Compound, System, Method, Remark, Result
clean bixbyite In2O3(111), "ligand transfer O* + SiF4 → O-SiF3* + F*, which hands F to a top In atom (originally bonded to 5 O), surface unit cell of 1.78 nm²", RPBE//r²SCAN+rVV10, not checked against measurements; the ligand ends on another atom, reaction energy (from the separated reactants to the product) -0.70 eV
the reaction Ru(EtCp)2* + O* → Ru(EtCp)* + cyclo[C(CH2CH3)(O)CHCHCHCH]* on Ru(0001), -, r²SCAN+rVV10//rev-vdW-DF2, this method puts whole depositions too far uphill, reaction energy (each species adsorbed separately) -0.78 eV
amorphous WO3 with 4.1 OH/nm² (model of the native oxide on W), "reaction O-H* + Ru(tmm)(CO)3 → O-Ru(CO)3(tmm·H)* (Ru(tmm)(CO)3 = tricarbonyl(trimethylenemethane)ruthenium) at a full inhibitor layer of acetic acid (bound by AcOH + OH* → C2H3O2* + H2O; 3.4 per nm²), less one molecule per cell,, 1.46 nm² surface unit cell", r²SCAN+rVV10, not checked against measurements; one patch of a glass that a learned potential made, reaction energy (from the separated reactants to the adsorbed products) -0.81 eV
non-crystalline silicon oxycarbide containing 9 atom % C but no H (simulation cell Si42C10O64), "reaction Si-C + NH3 → Si-NH2 + H-C of one molecule with one Si-C bond, local geometry of one 2.05 Å bond selected for an energetically low transition state: target Si linked to 2 O and 2 C, outgoing C to 4 Si with back bonds at 100°, 101° and 113° to the reacting bond", PBE0-D3(BJ) on r²SCAN+rVV10 geometries, the same calculation in r2SCAN+rVV10 missed its lab check on reaction energies; the glass is a bond-switching model, "reaction energy (from the free gas and the empty glass, negative if favourable) -0.42 eV"
dissociation step *CH3C(CH)O → *CH3CO + *CH on the (110) facet of W, -, RPBE//rev-vdW-DF2, not checked against measurements, reaction energy (each species adsorbed separately) -0.83 eV
"hydroxylated monoclinic ZrO2(-111), with 2.3 terminal OH, 2.3 bridging OH and 2.3 H2O per nm²", "reaction O-H* + Hf(NEtMe)4 → O-Hf(NEtMe)3* + HNEtMe (first ligand exchange), surface cell area 1.33 nm²", RPBE//r²SCAN+rVV10, not checked against measurements, "reaction energy (from the separated reactants to the separated products) -0.31 eV; reaction energy (from the separated reactants to the separated products, at the best site found) 0.08 eV; reaction energy (from the separated reactants to the adsorbed products, before desorption) 0.82 eV; desorption energy of the gaseous product -1.13 eV"
reaction Mo((CH3)3CN)2Cl2* + Zn* → Mo((CH3)3CN)2Cl* + ZnCl* on Mo(110), -, r²SCAN+rVV10//rev-vdW-DF2, this method puts whole depositions too far uphill, reaction energy (each species adsorbed separately) 0.46 eV
reaction Rh(CH3C(O)CHC(CH2)O)(CO)2* → Rh(CO)2* + CH3C(O)CHC(CH2)O* on Si-terminated MnP-type RhSi(011) (axes b < a < c), -, RPBE//rev-vdW-DF2, this method puts whole depositions too far uphill, reaction energy (each species adsorbed separately) -0.77 eV
the reaction CH3NH2* → CH2NH2* + H* on Co/Si-terminated CoSi(100), -, rev-vdW-DF2, not checked against measurements, reaction energy (each species adsorbed separately) 0.40 eV
elementary step ScI2* → ScI* + I* at the Al/Sc-terminated (111) surface of Al3Sc, -, rev-vdW-DF2, this method puts whole depositions too far uphill, reaction energy (each species adsorbed separately) 0.78 eV
elementary step Ni(CH2CHCH2)* → Ni(CH2CHCH)* + H* at the Ni/Si-terminated (111) surface of NiSi, -, r²SCAN+rVV10//rev-vdW-DF2, this method puts whole depositions too far uphill, reaction energy (each species adsorbed separately) -0.31 eV
elementary step CH3C(CH)NCCHN* → CH3C(C)NCCHN* + H* at the Al/Co-terminated (110) surface of CoAl, -, RPBE//rev-vdW-DF2, not checked against measurements, reaction energy (each species adsorbed separately) -0.43 eV
AlH2(Me-amd)* → AlH2* + Me-amd* on IrAl(110) (Al/Ir termination), "Me-amd: N,N'-dimethylacetamidinate", rev-vdW-DF2, this method puts whole depositions too far uphill; a bond is so stretched that an adsorbate may be little more than its pieces, reaction energy (each species adsorbed separately) 0.90 eV
the reaction CH3CH2CH2CH3* → CH3CH2CH2CH2* + H* on Co(0001), -, r²SCAN+rVV10//rev-vdW-DF2, not checked against measurements, reaction energy (each species adsorbed separately) -0.23 eV
reaction chd* → cyclo[CH2CHCHCHCHCH]* + H* on Al-terminated γ-TiAl(110), "chd: 1,3-cyclohexadiene", r²SCAN+rVV10//rev-vdW-DF2, not checked against measurements; the slab's lower magnetic state isn't used, reaction energy (each species adsorbed separately) -0.33 eV
"disordered RuO2 layer on Ru(0001), with 3.8 OH per nm² (a model of ruthenium's native oxide)", "reaction HfCl4 → HfCl3* + Cl* at a full inhibitor layer of aniline (bound by aniline + OH* → C6H6N* + H2O; 3.8 per nm²), 1.57 nm² cell", optB88-vdW//r²SCAN+rVV10, not checked against measurements; its electronic state is in doubt; one patch of a glass that a learned potential made; other bonds change too, reaction energy (from the separated reactants to the adsorbed products) -0.65 eV